Computed values

crystal	case	method	d_av(Bi–N_ring) [angstrom]	mean Bi–OH bond distance [angstrom]	average bismuth–water bond length [angstrom]	number of solute–H···OH₂ hydrogen bonds to the outer waters	number of solute–outer water hydrogen bonds with the solute as acceptor
[Bi(CH3N5)2(OH)2(H2O)2]⁺ in aqueous solution	octahedral, singlet, ligand bound by 2 ring N, protonated at ring N ×2; ligand, in any protonation state: 5-aminotetrazolate	B3LYP-D4/C-PCM with 12 explicit outer waters	2.522	2.195	2.803	8	8